{"compound": "Au single atom + V_S(top) in free-standing 1H-MoS2 monolayer", "system": "adsorbed from above, 80-atom sheet supercell", "method": "r²SCAN+rVV10", "highest occupied level relative to vacuum on the atom side [eV]": -4.99, "lowest unoccupied level relative to vacuum on the atom side [eV]": -4.69}
{"compound": "1T-PtS2 monolayer, free-standing, with adjacent upper-face and lower-face S vacancies at minimum separation and one Ti atom", "system": "initial adsorption site, periodic layer of 46 atoms per supercell", "method": "r²SCAN+rVV10", "highest occupied level relative to vacuum on the atom side [eV]": -5.84, "lowest unoccupied level relative to vacuum on the atom side [eV]": -4.57}
{"compound": "isolated hafnium atom on a free-standing hexagonal BN monolayer with a quadruple vacancy, formed by removing one N atom and the three atoms bonded to it", "system": "initial adsorption site, periodic layer of 68 atoms per supercell", "method": "r²SCAN+rVV10", "highest occupied level relative to vacuum on the atom side [eV]": -5.92, "lowest unoccupied level relative to vacuum on the atom side [eV]": -5.39}
{"compound": "single Mg adatom on a free-standing h-BN monolayer containing a single B vacancy", "system": "initial adsorption site, periodic layer of 71 atoms per supercell", "method": "r²SCAN+rVV10", "highest occupied level relative to vacuum on the atom side [eV]": -5.05, "lowest unoccupied level relative to vacuum on the atom side [eV]": -4.81}